Calculated properties

cubic Fe2Nb in Fd-3m, no. 227
functional: r²SCAN
magnetization M: 1.48 Bohr magnetons per atom

monoclinic CsO3 in C2/m, no. 12
functional: r²SCAN
magnetization M: 0.00 Bohr magnetons per atom

CsSn2Br5 in I4/mcm
functional: r²SCAN
magnetization M: 0.00 Bohr magnetons per atom

monoclinic Sr2SiSeS3 in P21, no. 4
functional: r²SCAN
magnetization M: 0.00 Bohr magnetons per atom

GaTeBr3Cl4 in P213
functional: r²SCAN+D4
magnetization M: 0.00 Bohr magnetons per atom

monoclinic TeSeO4 in Cc, no. 9
functional: r²SCAN+rVV10
magnetization M: 0.00 Bohr magnetons per atom

tetragonal AlRe2Si2 in I4/mmm, no. 139
functional: PBE
magnetization M: 0.00 Bohr magnetons per atom

monoclinic Tl3O2H2Cl in C2/m, no. 12
functional: vdW-DF-cx
magnetization M: 0.00 Bohr magnetons per atom

orthorhombic InK3P2 in Ibam, no. 72
functional: r²SCAN+rVV10
magnetization M: 0.00 Bohr magnetons per atom

K2TlF3 in I4/mmm
functional: r²SCAN+rVV10
magnetization M: 0.00 Bohr magnetons per atom

tetragonal Tl2AcRa in P4/mmm, no. 123
functional: r²SCAN
magnetization M: 0.00 Bohr magnetons per atom

rhombohedral ReScK2O6 in R-3m, no. 166
functional: r²SCAN
magnetization M: 0.00 Bohr magnetons per atom